step in which adsorbed Ru(CH2CHCHCH2) and adsorbed O react to give adsorbed Ru(CH2CHCHCH) and adsorbed OH on Ru(0001) by rev-vdW-DF2 (remark: this method puts whole depositions too far uphill) → reaction energy (each species adsorbed separately) 0.45 eV
Mo (110), bare, reaction MoO2(acac)2 → MoO(acac)2* + O* (MoO2(acac)2 = bis(acetylacetonato)dioxomolybdenum), A = 1.54 nm² per cell by RPBE//r2SCAN+rVV10 (remark: not checked against measurements; a structure isn't fully relaxed; other bonds change too) → reaction energy (from the separated reactants to the adsorbed products, with the surface annealed) -3.19 eV